Compound	Symmetry	System	Theory	Remark	Result
Cu1 Ga2 La1 Zn1	I-4m2, #119	Li$_{\mathrm{Cu}}$, 1 in 5	r2SCAN	-	lattice parameter a 4.312 Å; lattice parameter c 10.29 Å; mean dopant-site bond length (CN = 4) 2.621 Å; relative change in volume per atom 1.101 %
Ir1 Yb1	-	(110) film, about 12 Å thick, with Ag for the outermost Ir	r2SCAN+SOC	-	DOS within ~0.2 eV of E$_F$ 0.416 states/eV per atom
Pt1 Ru6	C2/m, #12	V$_{\mathrm{Pt}}^{0}$, 35-atom cell	r2SCAN	-	average nearest-neighbor outward relaxation at the defect site -0.051 Å; greatest distance moved by any host atom 0.079 Å
I5 In1 Pb2	Fmmm, #69	V$_{\mathrm{Pb}}^{0}$, 32-atom cell	r2SCAN	-	computed largest eigenvalue gap in the neighborhood of the Fermi level 2.005 eV; computed HOMO-LUMO energy gap ΔE$_{HL}$ 0.000 eV
S1 Se1 Sn1	Pc, #7	-	r2SCAN+D3(BJ)	-	electron effective mass 0.27 mₑ
Al2 As2 Ga1 P1	Imm2, #44	-	LDA	-	computed direct gap E$_g$,dir 1.578 eV
Hf2Te	C2/m	-	r2SCAN	-	lattice parameter a 15.24 Å; unit cell dimension b 3.756 Å; lattice parameter c 10.09 Å; mass density 11.15 g/cm^3; mean nearest-neighbour distance 2.931 Å; interaxial angle β in the conventional cell 90.49 °
Co4 Ge6 Mn1	I-42m, #121	Ga$_{\mathrm{Ge}}$ (4-fold site), 1 in 18	LDA	doubtful: it includes the strain energy of another functional's geometry	substitution energy -0.19 eV
NaCuZrTe3	Pnma	(100) surface, 14.7 Å film	r2SCAN+D3(BJ)	-	electron affinity χ 3.50 eV
TaO2	I41/a	-	PBEsol	-	mean atomic volume 11.5 Å3/atom
Cd1 Rh11 Ta4	Ama2, #40	far pair	WC	-	DOS within ~0.4 eV of E$_F$ 0.589 states/eV per atom
As2 Na1 Pb2 Rb1	P3m1, #156	-	r2SCAN	-	computed direct gap E$_g$,dir 0.699 eV
(110) In1 Sn1 Sr2 surface	Fm-3m, #225	11.3 Å film	vdW-DF-cx	-	computed bandgap 0.00 eV
Ga7 Te10	R32, #155	I$_{\mathrm{Te}}$ (site 1 of 5), 1 in 20	r2SCAN	-	lattice parameter a 14.61 Å; lattice parameter c 18.16 Å; mean dopant-site bond length (CN = 3) 2.892 Å; relative change in volume per atom 1.054 %
Ru6Al5P	C2/m	Zn substituting for Al (site 2 of 3), 1 in 10	HSE06	-	DOS within ~0.4 eV of E$_F$ 0.487 states/eV per atom
As4 Fe1	C2/m, #12	C$_{\mathrm{As}}$ (next to 3 As and 1 Fe), 1 in 24	r2SCAN+rVV10	-	substitution energy 3.18 eV
B1 Mg3 N3	P4/mmm, #123	Hg$_{\mathrm{B}}$, 1 in 8	HSE06	doubtful: a hybrid seldom loses a moment, so this one has probably kept a false state from its start	computed largest eigenvalue gap in the neighborhood of the Fermi level 1.917 eV; computed HOMO-LUMO energy gap ΔE$_{HL}$ 0.000 eV; total magnetization of the cell 0.000 Bohr magnetons; largest local magnetic moment (spin contribution) 0.000 Bohr magnetons
(010) Bi1 Br1 O2 Sr1 surface	P2$_1$/m, #11	8.5 Å film	r2SCAN+D3(BJ)-ATM	-	surface energy σ 0.59 J m-2
HfTi2Si2	P4/mbm	(100) surface, 3.4 Å film	MGGAC	-	vacuum work function 4.15 eV
LaAg8Zn4	I4/mmm	Mg substituting for Ag (12-fold site), 12.5% Mg	r2SCAN	-	DOS within ~0.4 eV of E$_F$ 0.378 states/eV per atom
Cr1 O8 Sb1 Sc2	Cmmm, #65	-	PBEsol+DMFT	-	maximum long-time d-shell magnetic moment in the paramagnetic phase 1.126 Bohr magnetons; instantaneous d-shell moment (maximum over sites) 1.859 Bohr magnetons
ordered Hf$_{2.5}$Zr$_{0.5}$Co$_2$	P4/mmm, #123	Mn$_{\mathrm{Co}}$ (14-fold site), 1 in 16	r2SCAN	doubtful	total magnetization of the cell 13.7 Bohr magnetons
As1 I6 Li2 Tl1	R-3, #148	-	HSE06	-	lattice parameter a 7.337 Å; lattice parameter c 24.74 Å; mass density 4.555 g/cm^3; mean nearest-neighbour distance 2.949 Å; separation of the closest pair of atoms 2.864 Å
Bi5 Sb1 Se2 Te7	P1, #1	I$_{\mathrm{Se}}$ (next to 6 Bi), 1 in 4	HSE06+D3(BJ)	doubtful	substitution energy 0.44 eV
(100) Ir1 O1 Y3 surface	Cmcm, #63	5.5 Å film	r2SCAN	-	surface energy σ 1.28 J m-2
Fe1 La1 Si1	P4/nmm, #129	-	HSE06	-	DOS within ~0.4 eV of E$_F$ 0.621 states/eV per atom
(10-10) Al3 Cu1 Ge2 Y3 surface	P-62m, #189	18.1 Å film	PET-OMAD-S (machine-learned potential)	-	surface energy σ 1.16 J m-2
Hf2ZrTiO8	P-42m	Nb substituting for Ti, 1 in 4	SCAN+rVV10	doubtful: it includes the strain energy of another functional's geometry	substitution energy 2.28 eV
ordered Ge$_{1.5}$Si$_{2.5}$C$_3$	P1, #1	N$_{\mathrm{C}}$ (site 6 of 6), 1 in 12	HSE06	doubtful: the cell isn't fully relaxed	substitution energy 0.04 eV
Mn1 Sb2 Sc3 Zr3	P-62m, #189	Re$_{\mathrm{Mn}}$, 16.7% Re	r2SCAN+rVV10	-	DOS within ~0.4 eV of E$_F$ 0.847 states/eV per atom; spin polarization P close to the Fermi level 26.78 %; total magnetization of the cell 12.7 Bohr magnetons; largest local magnetic moment (spin contribution) 3.218 Bohr magnetons
Ag1 Cu3 Zn4	R-3m, #166	-	LDA	-	mean atomic volume 12.8 Å3/atom
Br6 Mg2 V1	C2/m, #12	-	r2SCAN+D3(BJ)	-	net spin moment 0.33 μB per atom